r²SCAN+rVV10 predicts that Ge(111), with one Cl on each top Ge atom, after adsorbing 1.6 O per nm² (1.25 nm² cell) (remark: a rebuilt layer, which a real surface needn't reach) has an initial-state mean Bader charge of the surface germanium atoms that go on to bond 1 added O of 0.26 e, a mean net atomic charge (Bader) after modification, surface Ge with 1 added O neighbours of 0.91 e, an avg. Ge-Ge back bond length, surface before modification, intact bonds, surface Ge with 1 added O of 2.445 Å and a mean d(Ge–Ge) of intact back bonds, post-modification, surface Ge with 1 added O of 2.436 Å.

RPBE//r²SCAN+rVV10 gives the reaction AsH3(g) + Cl* → AsH2* + HCl(g) (exchange with a surface group; the molecule's H atom bonds to the surface group's Cl atom, and the rest of the molecule stays on the surface) at a surface In atom on otherwise clean InP(111)A-(2×2) (H adsorbed on a neighbouring P atom, 1.80 nm² slab cell) (remark: not checked against measurements) a ΔE_ads before reaction (negative if bound) of -0.07 eV, an overall reaction energy, from separated reactants to separated products of 0.94 eV, an energy of the adsorbed products relative to the separated reactants, before desorption of 0.87 eV and a desorption energy E_des (gaseous product) of 0.06 eV.